Computed values

α-cristobalite SiO2(101) with 2.4 OSiMe3 and 2.4 OH per nm², band of the antisymmetric deformation of CH3 bonded to Si (4 modes per cell) at the reacting site before the step O-H* + SiMe3(NMe2) → O-SiMe3* + HNMe2, 1.6 nm² cell
functional: r2SCAN+rVV10
remark: not checked against measurements; one of several forms of this termination
per-cell infrared absorption intensity for light polarized normal to the surface: 3.2 km/mol